1. TiMoSi4 (P4/mmm): DFT (r2SCAN) resistivity from phonons at 300 K (in the basal plane) 20.42 μΩ cm, resistivity from phonons at 300 K (along c) 31.68 μΩ cm, electron-phonon coupling constant λ 0.467, electrons' mean free path at 300 K 8.122 nm
2. Sr2Rh3Zn (R-3m): DFT (r2SCAN) resistivity from phonons at 300 K (in the basal plane) 45.74 μΩ cm, resistivity from phonons at 300 K (along c) 110.1 μΩ cm, electron-phonon coupling constant λ 0.570, electrons' mean free path at 300 K 5.550 nm